Computed values

the ZrSiC2(10-10) surface (P6_3mc, No. 186) (14.6 Å thick film) was studied in DFT-PBE (remark: doubtful: the cells may differ in a second way, such as a distortion that only some of them made, so their differences needn't come from the stated change), where its nearest-neighbor distance averaged over all atoms equals 1.945 Å, its slab thickness d between the centres of the outermost atoms equals 12.89 Å and its shortest interatomic distance equals 1.780 Å.
Within DFT-PBEsol, the ScInN2(11-20) surface (P3m1, No. 156) (7.1 Å thick film) is found to have a nearest-neighbor distance averaged over all atoms of 2.055 Å, a slab thickness d between the centres of the outermost atoms of 5.447 Å and a shortest interatomic distance of 2.008 Å.
the InTi4C2Sb(11-20) surface (P-6m2, No. 187) (8.0 Å thick film) was studied in DFT-PBE, where its nearest-neighbor distance averaged over all atoms equals 2.272 Å, its slab thickness d between the centres of the outermost atoms equals 7.595 Å and its shortest interatomic distance equals 2.001 Å.
the PbSiGe2(010) surface (Cm, No. 8) (8.4 Å thick film) was studied in DFT-PBE, where its nearest-neighbor distance averaged over all atoms equals 2.523 Å, its slab thickness d between the centres of the outermost atoms equals 7.262 Å and its shortest interatomic distance equals 2.396 Å.
Within DFT-PBE, the Zn3CdO4(11-20) surface (P3m1, No. 156) (6.7 Å thick film) is found to have a nearest-neighbor distance averaged over all atoms of 1.952 Å, a slab thickness d between the centres of the outermost atoms of 5.572 Å and a shortest interatomic distance of 1.876 Å.
Within DFT-PBEsol, the ScYN2(110) surface (P4/mmm, No. 123) (11.7 Å thick film) is found to have a nearest-neighbor distance averaged over all atoms of 2.258 Å, a slab thickness d between the centres of the outermost atoms of 9.454 Å and a shortest interatomic distance of 2.140 Å.
Within DFT-r2SCAN, the monoclinic KO3Cl(010) surface (P2_1/m, No. 11) (8.4 Å thick film) is found to have a nearest-neighbor distance averaged over all atoms of 1.729 Å, a slab thickness d between the centres of the outermost atoms of 7.811 Å and a shortest interatomic distance of 1.474 Å.
the wurtzite cadmium selenide(10-10) surface (18.7 Å thick film) was studied in DFT-PBEsol, where its nearest-neighbor distance averaged over all atoms equals 2.601 Å, its slab thickness d between the centres of the outermost atoms equals 16.61 Å and its shortest interatomic distance equals 2.516 Å.
Within DFT-r2SCAN, the In2NAs(100) surface (Pmn2_1, No. 31) (7.8 Å thick film) is found to have a nearest-neighbor distance averaged over all atoms of 2.230 Å, a slab thickness d between the centres of the outermost atoms of 7.163 Å and a shortest interatomic distance of 2.067 Å.
Within DFT-PBE, the RuWO4(100) surface (Cmmm, No. 65) (10.2 Å thick film) is found to have a nearest-neighbor distance averaged over all atoms of 1.928 Å, a slab thickness d between the centres of the outermost atoms of 9.813 Å and a shortest interatomic distance of 1.799 Å.
the silver selenide(010) surface (Cmcm, No. 63) (11.6 Å thick film) was studied in DFT-PBEsol, where its nearest-neighbor distance averaged over all atoms equals 2.512 Å, its slab thickness d between the centres of the outermost atoms equals 11.26 Å and its shortest interatomic distance equals 2.479 Å.
Within DFT (LDA), the (11-20) surface of delafossite PdCoO2 (R-3m) (8.4 Å film) is found to have a nearest-neighbor distance averaged over all atoms of 1.868 Å, a slab thickness d between the centres of the outermost atoms of 6.920 Å and a shortest interatomic distance of 1.807 Å.
the Zn2Mg3O5(110) surface (I4/mmm, No. 139) (4.2 Å thick film) was studied in DFT-PBEsol, where its nearest-neighbor distance averaged over all atoms equals 2.101 Å, its slab thickness d between the centres of the outermost atoms equals 2.258 Å and its shortest interatomic distance equals 2.096 Å.
The (001) surface of rock-salt ScN (Fm-3m) (15.8 Å film) was studied in DFT-PBE, where its nearest-neighbor distance averaged over all atoms equals 2.223 Å, its slab thickness d between the centres of the outermost atoms equals 13.46 Å and its shortest interatomic distance equals 2.185 Å.
the diiron silicide(001) surface (I4/mmm, No. 139) (13.2 Å thick film) was studied in DFT-PBEsol, where its nearest-neighbor distance averaged over all atoms equals 2.364 Å, its slab thickness d between the centres of the outermost atoms equals 11.73 Å and its shortest interatomic distance equals 2.349 Å.
Within DFT-PBEsol, the NbTaN2(11-20) surface (P-6m2, No. 187) (4.4 Å thick film) is found to have a nearest-neighbor distance averaged over all atoms of 2.025 Å, a slab thickness d between the centres of the outermost atoms of 2.904 Å and a shortest interatomic distance of 1.986 Å.